Calculated properties

ZnIr₃Ca₂Si₄ (P-4m2, #115) by r²SCAN => unscreened intraband plasma energy 4.52 eV, lowest principal unscreened plasma frequency 3.23 eV, lowest plasmon frequency 18.09 eV, −ε_1/ε_2 at 633 nm 1.0, solar absorptivity of the opaque material 34 %, luminous transmittance of a 10 nm thick film 41 %
Pd₁₂Cr₃Mo (P4/mmm, #123) by r²SCAN => 4d orbital population per Mo atom (occupied states) 5.0, mean energy of the filled molybdenum 4d states measured from the Fermi level -3.10 eV, 3d orbital population per Cr atom (occupied states) 4.8, mean energy of the filled chromium 3d states measured from the Fermi level -1.80 eV, 4d orbital population per Pd atom (occupied states) 9.3, mean energy of the filled palladium 4d states measured from the Fermi level -2.97 eV
HfTiAsP (P-6m2) by r²SCAN => C_abs/V of a small sphere in water (400–700 nm) 14 μm²/μm³, C_abs/V of a small sphere in water (700–1350 nm) 5.8 μm²/μm³
BaAgVS4 (P21/m) by HSE => calculated lowest direct bandgap 2.19 eV, calculated band gap including spin-orbit coupling 1.82 eV